Simulation summary

## CdBaPF (space group P4/nmm), carriers: holes
DFT-HSE06 results
hole mass in HSE06 without spin-orbit coupling, in the lightest direction: 0.43 mₑ
assured density-of-states mass of the holes in HSE06 without spin-orbit coupling: 2.70 mₑ
complexity factor of the holes in HSE06 without spin-orbit coupling: 8.6
assured complexity factor of the holes in HSE06 without spin-orbit coupling: 8.6
least vertical distance from the holes' band to the next, near its edge, in HSE06 without spin-orbit coupling: 0.00 eV